[PBEsol] (100) Au2Ag surface in Pnma, orthorhombic, 11.6 Å thin film: specific surface energy = 1.3 J/m2